Calculated properties

With r2SCAN meta-GGA, we obtain for CaO6Ru2 (P-31m) (at 600 K) a phonon thermal conductivity along the a axis of 5.0 W/m-K, a κ_lat (b axis) of 5.0 W/m-K and a lattice part of the thermal conductivity along c of 2.3 W/m-K.

Calculations on O4TiV (Cm) with r2SCAN+U yield a c_v at 298 K of 0.669 kJ/(kg K).

Calculations on monoclinic libethenite (copper hydroxyphosphate) with r2SCAN meta-GGA yield an average on-site IFC (Cu) of 197 N/m, an average on-site IFC (H) of 274 N/m, an average on-site IFC (P) of 946 N/m and an average on-site IFC (O) of 347 N/m.

Calculations on CdSe (cadmium selenide) (P6_3mc) with r2SCAN+SOC (remark: The undoped crystal's own electrons and holes change the coefficient by 10 μV/K or more up to 10¹⁸ per cm³ at 900 K, and the second set's often at heavier doping and lower temperature too. Those values hang on the gap, and on giving electrons and holes the same relaxation time. r2SCAN usually makes a gap too narrow. HSE06 gives these bands a gap of 1.43 eV) yield an undoped electrical conductivity over relaxation time along the a axis at 600 K of 0.00026 ×10¹⁸ per Ω m s, an undoped electrical conductivity over relaxation time along the a axis at 900 K of 0.012 ×10¹⁸ per Ω m s, a c-axis electrical conductivity per relaxation time σ/τ of the undoped material at 600 K of 0.00027 ×10¹⁸ per Ω m s and a c-axis electrical conductivity per relaxation time σ/τ of the undoped material at 900 K of 0.012 ×10¹⁸ per Ω m s.

With r2SCAN meta-GGA, we obtain for Al4C4Zr (P-3m1) a formation enthalpy of -0.39 eV atom⁻¹.

With r2SCAN meta-GGA, we obtain for GeLi3NaO4 (I4_1/a) an upper limit of the phonon spectrum of 830 cm^-1, a highest LO phonon frequency at Γ of 830 cm^-1, a phonon band centre of 386 cm^-1, a Debye temperature from the mean phonon frequency of 741 K, a largest frequency gap in the phonon band structure of 112 cm^-1 and a zero-point vibrational energy (ZPVE) of 71.9 meV atom⁻¹.

Calculations on Cu2Ga2SeTe3 (C2) with r2SCAN meta-GGA yield an average static dielectric constant of 13.1, a mean polar phonon frequency of 26 meV and a mean energy of the phonon modes ⟨E_ph⟩ of 17 meV.

With r2SCAN+rVV10, we obtain for PrS6TbYb2 (P2_1/m) (at 300 K) a frequency at 50% cumulative lattice thermal conductivity for 100 nm grains of 60 cm^-1 and a frequency at 90% cumulative lattice thermal conductivity for 100 nm grains of 108 cm^-1.

Calculations on PbFCl-type terbium oxychloride (at 600 K) with r2SCAN meta-GGA yield a 3rd-order/2nd-order force ratio in percent for thermal displacements with classical statistics of 19, a four-phonon share of heat-carrying phonon scattering in per cent of 17 and a Wigner coherence term as a percentage of total κ_L of 8.

With HSE06+SOC, we obtain for B2Hf3Ir5 (P4/mbm) an undoped electrical conductivity over relaxation time along the a axis at 300 K of 12 ×10¹⁸ per Ω m s, an undoped electrical conductivity over relaxation time along the a axis at 600 K of 13 ×10¹⁸ per Ω m s, an undoped electrical conductivity over relaxation time along the a axis at 900 K of 14 ×10¹⁸ per Ω m s, a c-axis electrical conductivity per relaxation time σ/τ of the undoped material at 300 K of 1600 ×10¹⁸ per Ω m s, a c-axis electrical conductivity per relaxation time σ/τ of the undoped material at 600 K of 1600 ×10¹⁸ per Ω m s and a c-axis electrical conductivity per relaxation time σ/τ of the undoped material at 900 K of 1500 ×10¹⁸ per Ω m s.

Calculations on holes in RuC4O4 (Ibam) with r2SCAN+SOC yield a S (900 K, doping 1e+18 cm⁻³) of 762 μV K⁻¹, a S (900 K, doping 1e+19 cm⁻³) of 563 μV K⁻¹, a S (900 K, doping 1e+20 cm⁻³) of 365 μV K⁻¹ and a S (900 K, doping 1e+21 cm⁻³) of 163 μV K⁻¹.

With r2SCAN+rVV10, we obtain for CuC6H8O4·2H2O (P-1) an average on-site IFC (Cu) of 236 N/m, an average on-site IFC (H) of 224 N/m, an average on-site IFC (C) of 826 N/m and an average on-site IFC (O) of 458 N/m.

With r2SCAN meta-GGA, we obtain for RbTlO2 (R-3m) a 1D u_rms(Rb) at 298 K of 0.109 Å, a 1D u_rms(Tl) at 298 K of 0.081 Å and a 1D u_rms(O) at 298 K of 0.096 Å.

With r2SCAN and r2SCAN+rVV10, we obtain for WMoSe4 (P-6m2) (remark: signs depend on the cell's orientation) a linear electro-optic coefficient r22 of 0.19 pm/V.

Calculations on ErSe2Tl (R-3m) (at 600 K) with r2SCAN+rVV10 yield a 3rd-order/2nd-order force ratio in percent for thermal displacements with classical statistics of 29, a four-phonon share of heat-carrying phonon scattering in per cent of 31 and a Wigner coherence term as a percentage of total κ_L of 14.

With r2SCAN+SOC, we obtain for electron carriers in Bi2Ge2Se5 (P-3m1) (remark: The undoped crystal's own electrons and holes change the coefficient by 10 μV/K or more up to 10¹⁹ per cm³ at 600 K and up to 10²⁰ at 900 K, and the second set's often at heavier doping and lower temperature too. Those values, of which some even have their sign reversed, hang on the gap, and on giving electrons and holes the same relaxation time. r2SCAN usually makes a gap too narrow. HSE06 gives these bands a gap of 0.39 eV) a S (300 K, doping 1e+18 cm⁻³) of -302 μV K⁻¹, a S (300 K, doping 1e+19 cm⁻³) of -146 μV K⁻¹ and a S (300 K, doping 1e+20 cm⁻³) of -72 μV K⁻¹.

With HSE06+SOC, we obtain for electron carriers in AlGa3N4 (P-43m) a peak relaxation-time-normalized power factor at 300 K of 2.0 ×10¹⁰ W/(m K² s), a peak relaxation-time-normalized power factor at 600 K of 5.5 ×10¹⁰ W/(m K² s) and a peak relaxation-time-normalized power factor at 900 K of 9.9 ×10¹⁰ W/(m K² s).

Calculations on holes in Ag2HgSiTeS3 (Cm) with HSE06+SOC yield a S (300 K, doping 1e+18 cm⁻³) of 551 μV K⁻¹, a S (300 K, doping 1e+19 cm⁻³) of 355 μV K⁻¹, a S (300 K, doping 1e+20 cm⁻³) of 172 μV K⁻¹ and a S (300 K, doping 1e+21 cm⁻³) of 50 μV K⁻¹.

Calculations on Ca3STe2 (P-3m1) with r2SCAN+SOC yield an intrinsic Seebeck coefficient at 900 K with DOS scattering of 199 μV K⁻¹.

Calculations on Ge7Si9 (Pm) with r2SCAN meta-GGA (remark: signs depend on the cell's orientation) yield a piezoelectric matrix element d11 (strain-charge form) of 0.0 pC/N, a piezoelectric matrix element d12 (strain-charge form) of 0.0 pC/N, a piezoelectric matrix element d13 (strain-charge form) of 0.0 pC/N, a piezoelectric matrix element d15 (strain-charge form) of 0.0 pC/N, a piezoelectric matrix element d24 (strain-charge form) of 0.0 pC/N and a piezoelectric matrix element d26 (strain-charge form) of 0.0 pC/N.

Calculations on electron carriers in Mg2SeTe (Cm) with HSE06+SOC yield a peak τ-scaled power factor σS²/τ at 300 K under the constraint abs(S) ≥ 100 μV K⁻¹ of 1.8 ×10¹⁰ W/(m K² s), a peak τ-scaled power factor σS²/τ at 600 K under the constraint abs(S) ≥ 100 μV K⁻¹ of 5.1 ×10¹⁰ W/(m K² s) and a peak τ-scaled power factor σS²/τ at 900 K under the constraint abs(S) ≥ 100 μV K⁻¹ of 21 ×10¹⁰ W/(m K² s).

Calculations on Ca4MgSe5 (R-3m) with r2SCAN+rVV10 yield a u_rms of Ca along c at 298 K of 0.094 Å, a r.m.s. amplitude of thermal vibration of Ca transverse to the c-axis at T = 298 K of 0.092 Å, a u_rms of Mg along c at 298 K of 0.109 Å, a r.m.s. amplitude of thermal vibration of Mg transverse to the c-axis at T = 298 K of 0.115 Å, a u_rms of Se along c at 298 K of 0.088 Å and a r.m.s. amplitude of thermal vibration of Se transverse to the c-axis at T = 298 K of 0.089 Å.

Calculations on KO6Te2Y (Pnma) with r2SCAN meta-GGA yield a position of the strongest infrared absorption band of 692 cm^-1, a maximum IR mode intensity of 1779 km/mol, a sum of IR intensities of 5911 km/mol and a largest ω_LO among the polar modes of 821 cm^-1.

Calculations on O4TaTi (I4_1md) (at 300 K) with r2SCAN+U yield a phonon thermal conductivity along the a axis of 10 W/m-K, a κ_lat (b axis) of 10 W/m-K and a lattice part of the thermal conductivity along c of 9.1 W/m-K.

Calculations on In3MoO7 (P2_1) with r2SCAN+U yield a formation energy relative to the convex hull of 81 meV atom⁻¹ and a mass density of 6.87 g cm⁻³.

Calculations on CrS14Si2Y6 (P1) with r2SCAN meta-GGA yield a shortest Si–S bond length of 2.10 Å, a shortest Cr–S bond length of 2.46 Å and a shortest Y–S bond length of 2.70 Å.

Calculations on O4Pr2SiTe (Pbcm) (at 300 K) with r2SCAN meta-GGA yield a median MFP of heat-carrying phonons of 17 nm, a median heat-carrier speed of 2.2 km s⁻¹ and a median lifetime of heat-carrying phonons of 8.2 ps.

With r2SCAN+U, we obtain for tavorite lithium cobalt fluorosulfate (at 600 K) a 3rd-order/2nd-order force ratio in percent for thermal displacements with classical statistics of 21, a four-phonon share of heat-carrying phonon scattering in per cent of 29 and a Wigner coherence term as a percentage of total κ_L of 33.

With r2SCAN+rVV10, we obtain for In2TeSe2 (C2/m) a formation enthalpy of -0.55 eV atom⁻¹.

With r2SCAN meta-GGA, we obtain for LiGeBO4 (I-4) (at 600 K) a lattice contribution to the thermal conductivity along a within one grain of size 100 nm of 6.6 W/m-K, a b-axis lattice thermal conductivity of a single 100 nm grain of 6.6 W/m-K and a lattice contribution to the thermal conductivity along c within one grain of size 100 nm of 6.0 W/m-K.

Calculations on S 2p core electrons in NiS6Ta3 (P6_322) (reference: 2H-TaS2, in space group 194) with r2SCAN meta-GGA yield a Fermi-level-referenced binding energy (BE) of 161.60 eV, a core-level shift of 0.79 eV, an initial-state contribution to the core-level shift of 0.65 eV and a final-state contribution to the core-level shift of 0.14 eV.

Calculations on CHKN4O (P2_1/c) with r2SCAN+rVV10 yield an upper limit of the phonon spectrum of 2930 cm^-1, a highest LO phonon frequency at Γ of 2926 cm^-1, a phonon band centre of 762 cm^-1, a Debye temperature from the mean phonon frequency of 1462 K, a largest frequency gap in the phonon band structure of 1084 cm^-1 and a zero-point vibrational energy (ZPVE) of 141.8 meV atom⁻¹.